NiPd₅ (space group No. 123) by r2SCAN => density of states N(E) averaged over approximately EF ± 0.2 eV 1.124 states/eV per atom, electron spin polarization in an energy window around EF -56.51 %, largest on-site spin moment 1.099 μ_B
FeSi (space group Pm-3m), +1% biaxial strain in the (001) plane by HISS => density of states N(E) averaged over approximately EF ± 0.2 eV 0.044 states/eV per atom, strain energy 4.160 meV per atom, avg. in-plane stress (+ = tension) 6.849 GPa
CaCu₂Si₂Sr (space group No. 99), cell parameters taken from SrCaIr₂Si₂ by HSE06 => density of states N(E) averaged over approximately EF ± 0.2 eV 0.360 states/eV per atom
CaIrNiP₂ (space group No. 119) by r2SCAN => density of states N(E) averaged over approximately EF ± 0.2 eV 0.587 states/eV per atom, ħω_p (directional average) 3.393 eV, bare in-plane plasma frequency ωp,ab 2.945 eV, ħω_p,c 4.146 eV, orientationally averaged ρλ figure of merit 17.04 10⁻¹⁶ Ω m², bulk resistivity × MFP, basal plane 22.47 10⁻¹⁶ Ω m²
PbSi₇ (space group No. 146) by LDA => density of states N(E) averaged over approximately EF ± 0.2 eV 0.168 states/eV per atom
CaAlF6 (space group Fm-3m) by TPSS => density of states N(E) averaged over approximately EF ± 0.2 eV 1.419 states/eV per atom
CoNiPt₄ (space group No. 123), +2.25% [100] uniaxial strain by LDA => density of states N(E) averaged over approximately EF ± 0.2 eV 1.453 states/eV per atom, electron spin polarization in an energy window around EF -30.04 %, largest on-site spin moment 1.856 μ_B
CuNiSi₂Ti (space group No. 119) by r2SCAN => density of states N(E) averaged over approximately EF ± 0.2 eV 0.364 states/eV per atom, ħω_p (directional average) 4.112 eV, bare in-plane plasma frequency ωp,ab 4.140 eV, ħω_p,c 4.056 eV, orientationally averaged ρλ figure of merit 13.65 10⁻¹⁶ Ω m², bulk resistivity × MFP, basal plane 13.46 10⁻¹⁶ Ω m²
BaNi2Al2 (space group C2/m), on the lattice of BaNi2Ga2 by HSE06 => density of states N(E) averaged over approximately EF ± 0.2 eV 0.469 states/eV per atom
Sr3GeO (space group Pm-3m), on the lattice of Ca3GeO by r2SCAN => density of states N(E) averaged over approximately EF ± 0.2 eV 0.025 states/eV per atom
CsCl-type AlRu, -3.6% axial strain along [001] at fixed cross-section by TASK => density of states N(E) averaged over approximately EF ± 0.2 eV 0.669 states/eV per atom, Fermi velocity averaged over the Fermi surface 6.497 10⁵ m/s, ħω_p (directional average) 8.575 eV, bare in-plane plasma frequency ωp,ab 8.511 eV, ħω_p,c 8.702 eV, orientationally averaged ρλ figure of merit 5.460 10⁻¹⁶ Ω m²
InSc₂Zr (space group No. 123) by HSE06 => density of states N(E) averaged over approximately EF ± 0.2 eV 0.677 states/eV per atom, Fermi velocity averaged over the Fermi surface 3.952 10⁵ m/s, Voigt–Reuss–Hill shear modulus 46.57 GPa, VRH Young's modulus 116.1 GPa, elastic stiffness coefficient c11 140.1 GPa, elastic stiffness coefficient c12 27.62 GPa
BaCaZnCd (space group F-43m) by HSE06 => density of states N(E) averaged over approximately EF ± 0.2 eV 0.639 states/eV per atom, Fermi velocity averaged over the Fermi surface 5.172 10⁵ m/s
Ag₂Mg₃Sr (space group No. 191) by HSE06 => density of states N(E) averaged over approximately EF ± 0.2 eV 0.427 states/eV per atom
Sc2MgSi2 (space group P4/mbm), on the lattice of Sc2AlSi2 by SG4 (remark: doubtful) => density of states N(E) averaged over approximately EF ± 0.2 eV 0.381 states/eV per atom
AsNbOs (space group No. 216), cell parameters taken from NbOsSb by PBEsol => density of states N(E) averaged over approximately EF ± 0.2 eV 0.070 states/eV per atom
InB2As2Sb (space group Imm2) by PBEsol => density of states N(E) averaged over approximately EF ± 0.2 eV 0.261 states/eV per atom, Voigt–Reuss–Hill shear modulus 43.58 GPa, VRH Young's modulus 112.6 GPa, Poisson's ratio from the Hill-averaged bulk and shear moduli 0.292, polycrystalline longitudinal sound velocity 4.928 km s⁻¹, aggregate shear-wave velocity VS 2.671 km s⁻¹
BaCaZn2Pb2 (space group P-3m1) by PBEsol => density of states N(E) averaged over approximately EF ± 0.2 eV 0.242 states/eV per atom
AgHf (space group No. 11) by LDA (VWN) => density of states N(E) averaged over approximately EF ± 0.2 eV 1.113 states/eV per atom, Fermi velocity averaged over the Fermi surface 2.306 10⁵ m/s
Nb₃Rh (space group No. 223) by optB88-vdW => density of states N(E) averaged over approximately EF ± 0.2 eV 0.822 states/eV per atom
CuInSn (space group No. 131) by r²SCAN+D3(BJ)+SOC => density of states N(E) averaged over approximately EF ± 0.2 eV 0.315 states/eV per atom
AlMgZn (space group No. 74) by PBEsol => density of states N(E) averaged over approximately EF ± 0.2 eV 0.377 states/eV per atom, ħω_p (directional average) 7.751 eV, orientationally averaged ρλ figure of merit 8.978 10⁻¹⁶ Ω m²
GaAl2Ge (space group R3m) by PBEsol => density of states N(E) averaged over approximately EF ± 0.2 eV 0.277 states/eV per atom, Fermi velocity averaged over the Fermi surface 10.03 10⁵ m/s, ħω_p (directional average) 6.712 eV, bare in-plane plasma frequency ωp,ab 6.776 eV, ħω_p,c 6.582 eV, orientationally averaged ρλ figure of merit 12.66 10⁻¹⁶ Ω m²
ReB2-type B₂Ru (space group No. 194), +2% [0001] uniaxial strain by r2SCAN => density of states N(E) averaged over approximately EF ± 0.2 eV 0.348 states/eV per atom, uniaxial tensile stress (negative in compression) 14.93 GPa